{"compound": "trigonal Hg4Zn2S3Se3", "space_group": "P3m1", "system": "-2.25% isotropic strain within the (0001) plane", "method": "PET-OMAD-S (machine-learned potential)", "strain-induced change in total energy [meV per atom]": 7.147, "average in-plane normal stress (+ tensile, − compressive) [GPa]": -2.075}
{"compound": "orthorhombic CaO2", "space_group": "Cmcm", "system": "-1.5% isotropic strain within the (001) plane", "method": "AM05", "strain-induced change in total energy [meV per atom]": 3.292, "average in-plane normal stress (+ tensile, − compressive) [GPa]": -2.413}
{"compound": "monoclinic Sr2ZrTiO6", "space_group": "C2/m", "system": "+1.6% biaxial (001) strain at constant perpendicular cell length", "method": "rigid-ion Morse (force field)", "strain-induced change in total energy [meV per atom]": 7.617, "average in-plane normal stress (+ tensile, − compressive) [GPa]": 5.648}
{"compound": "monoclinic InAlGa2TeSe3", "space_group": "Cm", "system": "-0.8% isotropic strain within the (100) plane", "method": "LDA", "strain-induced change in total energy [meV per atom]": 1.036, "average in-plane normal stress (+ tensile, − compressive) [GPa]": -0.792}
{"compound": "W8Hg", "space_group": "I4/mmm", "system": "+1.2% uniaxial strain along [001]", "method": "CHGNet 0.3.0 (machine-learned potential)", "strain-induced change in total energy [meV per atom]": 0.863, "uniaxial normal stress (compression negative) [GPa]": 1.293}
{"compound": "FePdPt2", "space_group": "P4/mmm", "system": "-0.75% uniaxial strain along [110]", "method": "EAM (force field)", "strain-induced change in total energy [meV per atom]": 0.522, "uniaxial normal stress (compression negative) [GPa]": -1.630}
{"compound": "trigonal LiIrTe2", "space_group": "P-3m1", "system": "+6.75% shear deformation between [11-20] and [1-100]", "method": "r²SCAN", "strain-induced change in total energy [meV per atom]": 16.72, "shear stress component [GPa]": 3.590}
{"compound": "Ca2Au2AsP", "space_group": "P3m1", "system": "+5.4% shear strain between [0001] and [11-20]", "method": "vdW-DF-cx", "strain-induced change in total energy [meV per atom]": 5.650, "shear stress component [GPa]": 1.580}
{"compound": "InGa2BSb4", "space_group": "Pm", "system": "+3% biaxial strain in the (001) plane, other dimensions held", "method": "r²SCAN", "strain-induced change in total energy [meV per atom]": 19.06, "average in-plane normal stress (+ tensile, − compressive) [GPa]": 3.451}
{"compound": "KHg2InSe4", "space_group": "I222", "system": "+4.5% shear strain between [100] and [010]", "method": "WC", "strain-induced change in total energy [meV per atom]": 2.624, "shear stress component [GPa]": 0.621}
{"compound": "In3Ga2P4As", "space_group": "Imm2", "system": "-1.5% biaxial strain in the (001) plane", "method": "r2SCAN-L", "strain-induced change in total energy [meV per atom]": 3.852, "average in-plane normal stress (+ tensile, − compressive) [GPa]": -1.584}
{"compound": "orthorhombic ScGaAl2N4", "space_group": "Pmm2", "system": "+2% isotropic strain within the (001) plane", "method": "PBEsol", "strain-induced change in total energy [meV per atom]": 5.350, "average in-plane normal stress (+ tensile, − compressive) [GPa]": 3.574}
{"compound": "Sc9Hf2Zr", "space_group": "Immm", "system": "-1.5% uniaxial strain along [010]", "method": "SevenNet-0 (machine-learned potential)", "strain-induced change in total energy [meV per atom]": 0.809, "uniaxial normal stress (compression negative) [GPa]": -0.707}
{"compound": "Y4Se3SCl4", "space_group": "Fmm2", "system": "+2.25% shear strain between [100] and [001]", "method": "LDA", "strain-induced change in total energy [meV per atom]": 0.252, "shear stress component [GPa]": 0.137}
{"compound": "tetragonal SrCu2O2", "space_group": "I41/amd", "system": "uniaxial strain ∥ [001]: -1%", "method": "optB86b-vdW", "strain-induced change in total energy [meV per atom]": 0.651, "uniaxial normal stress (compression negative) [GPa]": -1.429}
{"compound": "GaAl3N4", "space_group": "P-43m", "system": "-0.75% biaxial strain in the (111) plane", "method": "r2SCAN-L", "strain-induced change in total energy [meV per atom]": 1.752, "average in-plane normal stress (+ tensile, − compressive) [GPa]": -4.000}
{"compound": "tetragonal ordered In0.5Ga0.5Sb", "space_group": "P-4m2", "system": "+3.6% shear deformation between [110] and [001]", "method": "PBEsol", "strain-induced change in total energy [meV per atom]": 3.708, "shear stress component [GPa]": 1.077}
{"compound": "rhombohedral CsIF6", "space_group": "R-3", "system": "+2% biaxial (10-10) strain at constant perpendicular cell length", "method": "r²SCAN", "strain-induced change in total energy [meV per atom]": 1.415, "average in-plane normal stress (+ tensile, − compressive) [GPa]": 0.551}
{"compound": "2H-GaP", "system": "+3% isotropic strain within the (11-20) plane", "method": "r²SCAN", "strain-induced change in total energy [meV per atom]": 21.19, "average in-plane normal stress (+ tensile, − compressive) [GPa]": 5.494}
{"compound": "tetragonal Cs2K2Mg4SbAs3", "space_group": "I4mm", "system": "+0.75% isotropic strain within the (001) plane", "method": "r²SCAN", "strain-induced change in total energy [meV per atom]": 0.572, "average in-plane normal stress (+ tensile, − compressive) [GPa]": 0.392}
{"compound": "monoclinic Sr2Lu2Cu2Se3S3", "space_group": "Cm", "system": "uniaxial strain ∥ [010]: -1.5%", "method": "PBEsol", "strain-induced change in total energy [meV per atom]": 1.829, "uniaxial normal stress (compression negative) [GPa]": -1.817}
{"compound": "tetragonal ordered Sc0.5Al0.5N", "space_group": "P-4m2", "system": "+2% isotropic strain within the (110) plane", "method": "PBEsol", "strain-induced change in total energy [meV per atom]": 4.098, "average in-plane normal stress (+ tensile, − compressive) [GPa]": 2.590}
{"compound": "trigonal LiInTe2", "space_group": "P-3m1", "system": "uniaxial strain ∥ [11-20]: -0.75%", "method": "r²SCAN", "strain-induced change in total energy [meV per atom]": 0.264, "uniaxial normal stress (compression negative) [GPa]": -0.418}
{"compound": "trigonal ordered In0.75Al0.25As", "space_group": "P3m1", "system": "+1.5% isotropic strain within the (0001) plane", "method": "PBEsol", "strain-induced change in total energy [meV per atom]": 4.570, "average in-plane normal stress (+ tensile, − compressive) [GPa]": 1.770}
{"compound": "Pb2SeTe", "space_group": "R-3m", "system": "+3% biaxial strain in the (0001) plane, other dimensions held", "method": "r²SCAN", "strain-induced change in total energy [meV per atom]": 17.57, "average in-plane normal stress (+ tensile, − compressive) [GPa]": 2.745}
{"compound": "B1 MgO", "system": "uniaxial strain ∥ [111]: +0.5%", "method": "rigid-ion Morse (force field)", "strain-induced change in total energy [meV per atom]": 0.194, "uniaxial normal stress (compression negative) [GPa]": 1.310}
{"compound": "InAl2P2As", "space_group": "I-4m2", "system": "-4.5% biaxial strain in the (110) plane, other dimensions held", "method": "r²SCAN", "strain-induced change in total energy [meV per atom]": 56.22, "average in-plane normal stress (+ tensile, − compressive) [GPa]": -9.579}
{"compound": "tetragonal CdCN2", "space_group": "I-42d", "system": "+1.5% isotropic strain within the (100) plane", "method": "PBEsol", "strain-induced change in total energy [meV per atom]": 1.474, "average in-plane normal stress (+ tensile, − compressive) [GPa]": 0.970}
{"compound": "BaInGa3", "space_group": "I-4m2", "system": "+1% biaxial strain in the (001) plane", "method": "PET-MAD-S 1.6 (machine-learned potential)", "strain-induced change in total energy [meV per atom]": 1.263, "average in-plane normal stress (+ tensile, − compressive) [GPa]": 0.829}
{"compound": "tetragonal TiNiSi4", "space_group": "P4/mmm", "system": "+0.8% isotropic strain within the (100) plane", "method": "SevenNet-0 (machine-learned potential)", "strain-induced change in total energy [meV per atom]": 0.897, "average in-plane normal stress (+ tensile, − compressive) [GPa]": 1.183}
{"compound": "wurtzite InAs", "system": "uniaxial strain ∥ [11-20]: +2%", "method": "r²SCAN", "strain-induced change in total energy [meV per atom]": 2.676, "uniaxial normal stress (compression negative) [GPa]": 1.486}
{"compound": "NaAg2ScCl6", "space_group": "R-3", "system": "-2% uniaxial strain along [1-100]", "method": "PBEsol", "strain-induced change in total energy [meV per atom]": 0.774, "uniaxial normal stress (compression negative) [GPa]": -0.525}